Calculated properties

formula	symmetry	system	method	remark	highest single-atom vibrational wavenumber with all other atoms frozen [cm^-1]	single-atom vibrational frequency along the axis of intermediate stiffness with all other atoms frozen [cm^-1]	single-atom vibrational frequency in the softest direction with all other atoms frozen [cm^-1]
4H-silicon carbide	#186	Ti-O pair (Ti_Si–O_i), 4H polytype, charge 0, Cs symmetry, atom: the defect's O, with 1 C, 1 Si and 1 Ti as neighbours	DFT (r2SCAN)	the structure may be metastable in r2SCAN	1022	627	254